Calculated properties

Formula; Symmetry; Case; Theory; Density of states within about 0.4 eV of the Fermi energy [states/eV per atom]
Mg3Cu3S4Te2; P3m1, No. 156; at 4 GPa; DFT-LDA; 0.531